formula & space group & theory & average bond length from Ba to its 4 closest atoms [Å] \\
\hline
monoclinic BaC$_2$N$_2$S$_2$ & C2/c & PBEsol & 2.792 \\